B2 CoGa (space group Pm-3m), -4.5% biaxial strain in the (001) plane, other dimensions held by PET-MAD-S 1.6 (machine-learned potential) → lowest ω<sub>opt</sub>(Γ) (< 0 if imaginary) 295.8 cm-1
ReW<sub>2</sub>NbS<sub>8</sub> (space group Pmm2, No. 25) by GFN1-xTB (tight binding) (remark: doubtful: it relaxed to a cell whose proportions differ from the given one's by over 8%) → lowest ω<sub>opt</sub>(Γ) (< 0 if imaginary) 10.90 cm-1
ZrHfCl<sub>4</sub>F<sub>4</sub> (space group P2, No. 3) by LDA → lowest ω<sub>opt</sub>(Γ) (< 0 if imaginary) 35.71 cm-1
GeSi3 (space group R3m), +1.2% biaxial strain in the (0001) plane by GFN1-xTB (tight binding) → lowest ω<sub>opt</sub>(Γ) (< 0 if imaginary) 79.74 cm-1